Simulation summary

Task: estimate the transition-state theory on rev-vdW-DF2//r2SCAN+rVV10 result for the reaction HfCp(NMe2)3 → C11H22HfN3* + H* (by C-H scission; HfCp(NMe2)3 = (cyclopentadienyl)tris(dimethylamido)hafnium) at a full inhibitor layer of 2,2,6,6-tetramethyl-3,5-heptanedione (enol) (bound by Hthd → C11H19O2* + ½ H2; 1.3 per nm²) on bare W(110) (1.48 nm² cell, gas at 10 Pa) (remark: not checked against measurements; with estimated vibrations).
Answer: k_B T² d ln k/dT for the reaction from the adsorbed state at 250 °C 0.88 eV, lg(k/s⁻¹) for the reaction starting from the adsorbed state, 250 °C -0.2 and log10 of the fraction of impinging molecules that react at 250 °C -14.7

Q: What does transition-state theory on r2SCAN+rVV10 give for the reaction O-H* + Mo(NMe2)4 → O-Mo(NMe2)3* + HNMe2 (Mo(NMe2)4 = tetrakis(dimethylamido)molybdenum) at a full inhibitor layer of bis(dimethylamino)dimethylsilane (bound by SiMe2(NMe2)2 + H* → SiC4H12N* + C2H7N; 1.8 per nm²), less one molecule per cell, on amorphous Al2O3 with 7.2 OH per nm² (1.11 nm² cell, gas at 10 Pa) (remark: not checked against measurements; an unconfirmed saddle; its electronic state is in doubt; one patch of a glass that a learned potential made; the slab has a lower form; with estimated vibrations)?
A: The k_B T² d ln k/dT for the reaction from the adsorbed state at 250 °C is 0.59 eV, the log₁₀ of the Arrhenius prefactor for the surface reaction starting from the adsorbed state, in s⁻¹, at 250 °C is 13.1 and the lg(k/s⁻¹) for the reaction starting from the adsorbed state, 250 °C is 7.4.

Q: What does transition-state theory on rev-vdW-DF2//r2SCAN+rVV10 give for the reaction O-H* + Hf(OiPr)4 → O-Hf(OiPr)3* + iPrOH (Hf(OiPr)4 = tetraisopropoxohafnium) at a full inhibitor layer of acetic acid (bound by AcOH + OH* → C2H3O2* + H2O; 3.4 per nm²) on a-SiO₂ (4.1 OH/nm²) (1.45 nm² cell, gas at 10 Pa) (remark: not checked against measurements; from a constrained structure, not a true saddle; one patch of a glass that a learned potential made; the slab has a lower form; the true top may be higher; with estimated vibrations)?
A: The k_B T² d ln k/dT for the reaction from the adsorbed state at 250 °C is 0.83 eV, the lg(k/s⁻¹) for the reaction starting from the adsorbed state, 250 °C is 6.1, the log10(k_rev/s⁻¹) at 250 °C is 9.5 and the log10 of the fraction of impinging molecules that react at 250 °C is -4.9.

Task: estimate the transition-state theory on r2SCAN+rVV10 result for the reaction Hf(NMe2)4 → C8H23HfN4* + H* (by C-H scission; Hf(NMe2)4 = tetrakis(dimethylamido)hafnium) at a full inhibitor layer of trimethoxy(propyl)silane (bound by Si(nPr)(OMe)3 → SiC6H15O3* + ½ H2; 1.9 per nm²) on clean (0001) surface of ruthenium (1.57 nm² cell, gas at 10 Pa) (remark: not checked against measurements; with estimated vibrations).
Answer: k_B T² d ln k/dT for the reaction from the adsorbed state at 250 °C 1.10 eV, log₁₀ of the Arrhenius prefactor for the surface reaction starting from the adsorbed state, in s⁻¹, at 250 °C 8.6, lg(k/s⁻¹) for the reaction starting from the adsorbed state, 250 °C -1.9, log10(k_rev/s⁻¹) at 250 °C 7.6 and log10 of the fraction of impinging molecules that react at 250 °C -14.5

Q: What does transition-state theory on rev-vdW-DF2//r2SCAN+rVV10 give for the reaction Ru(PhEt)(Et-chd) → Ru(PhEt)* + Et-chd* (Ru(PhEt)(Et-chd) = (1-ethyl-1,4-cyclohexadiene)(ethylbenzene)ruthenium) at a full inhibitor layer of 3-hexyne (bound by hexyne → C6H9* + ½ H2; 2.8 per nm²), less one molecule per cell, on clean (100)-oriented TiN surface (1.78 nm² cell, gas at 10 Pa) (remark: not checked against measurements; a spectator ligand has slipped on or left its metal; from a constrained structure, not a true saddle; with estimated vibrations)?
A: The k_B T² d ln k/dT for the reaction from the adsorbed state at 250 °C is 2.31 eV, the lg(k/s⁻¹) for the reaction starting from the adsorbed state, 250 °C is -8.3, the log10(k_rev/s⁻¹) at 250 °C is -13.0 and the log10 of the fraction of impinging molecules that react at 250 °C is -20.3.

Task: estimate the transition-state theory on r2SCAN+rVV10 result for the reaction O-H* + MoCl5 → O-MoCl4* + HCl at a full inhibitor layer of (dimethylamino)trimethylsilane (bound by SiMe3(NMe2) + H* → SiC3H9* + C2H7N; 2.0 per nm²) on β-Si₃N₄(0001) surface with OH and NH densities of 6.0 and 6.0 nm⁻², respectively (1.50 nm² cell, gas at 10 Pa) (remark: not checked against measurements; from a constrained structure, not a true saddle; the slab has a lower form; with estimated vibrations).
Answer: k_B T² d ln k/dT for the reaction from the adsorbed state at 400 °C 1.71 eV, log₁₀ of the Arrhenius prefactor for the surface reaction starting from the adsorbed state, in s⁻¹, at 400 °C 12.2, lg(k/s⁻¹) for the reaction starting from the adsorbed state, 400 °C -0.6 and log10 of the fraction of impinging molecules that react at 400 °C -14.9

Q: What does transition-state theory on optB88-vdW//r2SCAN+rVV10 give for the reaction MoO2Cl2 → MoO2Cl* + Cl* at a full inhibitor layer of 1,3-dimethylimidazol-2-ylidene (bound by IMe → C5H7N2* + ½ H2; 2.6 per nm²), less one molecule per cell, on clean (110) surface of molybdenum (1.54 nm² cell, gas at 10 Pa) (remark: not checked against measurements; a structure isn't fully relaxed; from a constrained structure, not a true saddle; its electronic state is in doubt; with estimated vibrations)?
A: The k_B T² d ln k/dT for the reaction from the adsorbed state at 400 °C is 0.87 eV, the lg(k/s⁻¹) for the reaction starting from the adsorbed state, 400 °C is 6.7, the log10(k_rev/s⁻¹) at 400 °C is 10.7 and the log10 of the forward rate per site in s⁻¹ at 400 °C, ignoring the reverse reaction is 4.2.

Q: What does transition-state theory on r2SCAN+rVV10 give for the reaction [C4H9S]* + Ru(tmm)(CO)3 → [C4H9S]Ru(tmm)(CO)2* + CO (Ru(tmm)(CO)3 = tricarbonyl(trimethylenemethane)ruthenium) at a full inhibitor layer of butanethiol (bound by BuSH + OH* → C4H9S* + H2O; 3.3 per nm²) on amorphous HfO2 with 6.7 OH per nm² (1.19 nm² cell, gas at 10 Pa) (remark: not checked against measurements; an unconfirmed saddle; one patch of a glass that a learned potential made; with estimated vibrations)?
A: The k_B T² d ln k/dT for the reaction from the adsorbed state at 250 °C is 1.67 eV, the log₁₀ of the Arrhenius prefactor for the surface reaction starting from the adsorbed state, in s⁻¹, at 250 °C is 13.7, the lg(k/s⁻¹) for the reaction starting from the adsorbed state, 250 °C is -2.4, the log10(k_rev/s⁻¹) at 250 °C is 6.1 and the log10 of the fraction of impinging molecules that react at 250 °C is -14.3.